First-principles data

With r2SCAN+rVV10 on rev-vdW-DF2 geometries, we obtain for an ordered monolayer of the carboxylic acid C12H22O2 (R-COOH → RCOO* + H*, R = undec-10-enyl, H* on a surface anion) on bare m-ZrO$_2$($\bar{1}$11) surface (4.51 molecules/nm², 2 per cell) (remark: this kind of calculation missed its lab check; such changes were mostly too negative) a vacuum level shift ΔE$_{vac}$ on coating, excluding band bending of -0.99 eV.